Calculations on Ba2PdGa2 in C2/m with r2SCAN meta-GGA yield an electrons per atom (filled shells, Ga 4p) of 2.5 and a band centre from the Fermi level (filled shells, Ga 4p) of -1.67 eV.

With r2SCAN meta-GGA, we obtain for Zr4Cu3As8 in P-4m2 an electrons per atom (filled shells, Zr 4d) of 3.1, a band centre from the Fermi level (filled shells, Zr 4d) of -3.40 eV, an electrons per atom (filled shells, Cu 3d) of 9.7, a band centre from the Fermi level (filled shells, Cu 3d) of -3.75 eV, an electrons per atom (filled shells, As 4s) of 1.6 and a band centre from the Fermi level (filled shells, As 4s) of -11.82 eV.

With r²SCAN+U, we obtain for CuZn2TeO6 in P21/c an electrons per atom (filled shells, Cu 3d) of 9.2, a band centre from the valence band top (filled shells, Cu 3d) of -3.38 eV, an electrons per atom (filled shells, Zn 3d) of 9.9, a band centre from the valence band top (filled shells, Zn 3d) of -4.35 eV, an electrons per atom (filled shells, Te 5s) of 0.7 and a band centre from the valence band top (filled shells, Te 5s) of -9.89 eV.

Calculations on GeNb3(PO4)6 in R3 with r2SCAN meta-GGA yield an electrons per atom (filled shells, P 3p) of 1.0, a band centre from the valence band top (filled shells, P 3p) of -8.68 eV, an electrons per atom (filled shells, O 2p) of 4.8 and a band centre from the valence band top (filled shells, O 2p) of -6.24 eV.

Calculations on Zr2IrAs in P21/m with r2SCAN meta-GGA yield an electrons per atom (filled shells, As 4p) of 3.8 and a band centre from the Fermi level (filled shells, As 4p) of -4.08 eV.

Calculations on Y8SnGe5 in I-4 with r2SCAN meta-GGA yield an electrons per atom (filled shells, Ge 4s) of 1.4, a band centre from the Fermi level (filled shells, Ge 4s) of -8.42 eV, an electrons per atom (filled shells, Ge 4p) of 3.3 and a band centre from the Fermi level (filled shells, Ge 4p) of -2.16 eV.

With r2SCAN meta-GGA, we obtain for Li3Ce2PaSe6 in C2/m an electrons per atom (filled shells, Se 4p) of 4.7 and a band centre from the Fermi level (filled shells, Se 4p) of -3.86 eV.

Calculations on LaTc4Ge2 in Cmmm with r2SCAN meta-GGA yield an electrons per atom (filled shells, Ge 4s) of 1.3, a band centre from the Fermi level (filled shells, Ge 4s) of -8.93 eV, an electrons per atom (filled shells, Ge 4p) of 2.9 and a band centre from the Fermi level (filled shells, Ge 4p) of -3.00 eV.

With r²SCAN+rVV10, we obtain for YbBr2 in Pbca an electrons per atom (filled shells, Yb 5d) of 1.0, a band centre from the valence band top (filled shells, Yb 5d) of -5.69 eV, an electrons per atom (filled shells, Yb 4f) of 14, a band centre from the valence band top (filled shells, Yb 4f) of -0.07 eV, an electrons per atom (filled shells, Br 4p) of 5.3 and a band centre from the valence band top (filled shells, Br 4p) of -5.35 eV.

With r²SCAN+rVV10, we obtain for Na2PaPuSe4 in P2/m an electrons per atom (filled shells, Pa 6d) of 2.4, an electrons per atom (filled shells, Pa 5f) of 1.9, a band centre from the Fermi level (filled shells, Pa 5f) of -1.07 eV, an electrons per atom (filled shells, Pu 6d) of 2.0, an electrons per atom (filled shells, Pu 5f) of 5.5 and a band centre from the Fermi level (filled shells, Pu 5f) of -0.97 eV.

With r2SCAN meta-GGA, we obtain for HfPd2Au in P4/mmm an electrons per atom (filled shells, Hf 5d) of 2.8, a band centre from the Fermi level (filled shells, Hf 5d) of -3.31 eV, an electrons per atom (filled shells, Pd 4d) of 9.2, a band centre from the Fermi level (filled shells, Pd 4d) of -3.54 eV, an electrons per atom (filled shells, Au 5d) of 9.7 and a band centre from the Fermi level (filled shells, Au 5d) of -4.81 eV.

Calculations on Ti4VIr3 in Pmmm with r2SCAN meta-GGA yield an electrons per atom (filled shells, Ti 3d) of 2.9, a band centre from the Fermi level (filled shells, Ti 3d) of -2.68 eV, an electrons per atom (filled shells, V 3d) of 4.1, a band centre from the Fermi level (filled shells, V 3d) of -1.25 eV, an electrons per atom (filled shells, Ir 5d) of 7.9 and a band centre from the Fermi level (filled shells, Ir 5d) of -4.03 eV.

With r²SCAN+rVV10, we obtain for C10H8O4 in C2/c an electrons per atom (filled shells, C 2p) of 2.6, a band centre from the valence band top (filled shells, C 2p) of -4.14 eV, an electrons per atom (filled shells, H 1s) of 0.6, a band centre from the valence band top (filled shells, H 1s) of -5.99 eV, an electrons per atom (filled shells, O 2p) of 4.6 and a band centre from the valence band top (filled shells, O 2p) of -3.67 eV.

Calculations on Ba3Ga4Al4 in Immm with r2SCAN meta-GGA yield an electrons per atom (filled shells, Al 3p) of 2.3 and a band centre from the Fermi level (filled shells, Al 3p) of -2.60 eV.

With r2SCAN meta-GGA, we obtain for VCr2Ge in Ama2 an electrons per atom (filled shells, Ge 4p) of 3.1 and a band centre from the Fermi level (filled shells, Ge 4p) of -4.18 eV.

Calculations on Ti4ZnSnC2 in P-6m2 with r2SCAN meta-GGA yield an electrons per atom (filled shells, Ti 3d) of 2.9, a band centre from the Fermi level (filled shells, Ti 3d) of -2.25 eV, an electrons per atom (filled shells, Zn 3d) of 10, a band centre from the Fermi level (filled shells, Zn 3d) of -6.72 eV, an electrons per atom (filled shells, Sn 5s) of 1.4 and a band centre from the Fermi level (filled shells, Sn 5s) of -7.77 eV.

With r²SCAN+rVV10, we obtain for TlBiIn2I6 in R3 an electrons per atom (filled shells, Tl 6s) of 1.9, a band centre from the valence band top (filled shells, Tl 6s) of -4.51 eV, an electrons per atom (filled shells, Tl 6p) of 1.0, an electrons per atom (filled shells, Bi 6s) of 2.0, a band centre from the valence band top (filled shells, Bi 6s) of -10.86 eV and an electrons per atom (filled shells, Bi 6p) of 2.3.

With r²SCAN+U, we obtain for MgCr3(SO4)6 in P1 an electrons per atom (filled shells, Cr 3d) of 4.0, a band centre from the valence band top (filled shells, Cr 3d) of -2.78 eV, an electrons per atom (filled shells, S 3p) of 1.2, a band centre from the valence band top (filled shells, S 3p) of -6.76 eV, an electrons per atom (filled shells, O 2p) of 4.9 and a band centre from the valence band top (filled shells, O 2p) of -3.57 eV.

With r2SCAN meta-GGA, we obtain for BaZrO3 in R-3 an electrons per atom (filled shells, Ba 5p) of 5.9, a band centre from the valence band top (filled shells, Ba 5p) of -10.49 eV, an electrons per atom (filled shells, Zr 4d) of 1.8, a band centre from the valence band top (filled shells, Zr 4d) of -2.44 eV, an electrons per atom (filled shells, O 2p) of 5.1 and a band centre from the valence band top (filled shells, O 2p) of -1.48 eV.

Calculations on LaYMo2O8 in I-4 with r²SCAN+U yield an electrons per atom (filled shells, La 5d) of 1.1, a band centre from the valence band top (filled shells, La 5d) of -5.13 eV, an electrons per atom (filled shells, La 4f) of 0.2, a band centre from the valence band top (filled shells, La 4f) of -4.07 eV, an electrons per atom (filled shells, Y 4d) of 1.1 and a band centre from the valence band top (filled shells, Y 4d) of -5.11 eV.

With r2SCAN meta-GGA, we obtain for NdNi2Sb2 in I4/mmm an electrons per atom (filled shells, Sb 5p) of 3.6 and a band centre from the Fermi level (filled shells, Sb 5p) of -4.19 eV.

With r2SCAN meta-GGA, we obtain for Ba3Ga3Si in Imm2 an electrons per atom (filled shells, Si 3p) of 3.3 and a band centre from the Fermi level (filled shells, Si 3p) of -2.27 eV.

With r2SCAN meta-GGA, we obtain for BaSr3Pd2O4F4 in P4mm an electrons per atom (filled shells, F 2p) of 5.8 and a band centre from the Fermi level (filled shells, F 2p) of -4.47 eV.

With r2SCAN meta-GGA, we obtain for TiTaMoRu in P4mm an electrons per atom (filled shells, Ti 3d) of 2.8, a band centre from the Fermi level (filled shells, Ti 3d) of -1.84 eV, an electrons per atom (filled shells, Ta 5d) of 3.8, a band centre from the Fermi level (filled shells, Ta 5d) of -2.69 eV, an electrons per atom (filled shells, Mo 4d) of 5.4 and a band centre from the Fermi level (filled shells, Mo 4d) of -1.99 eV.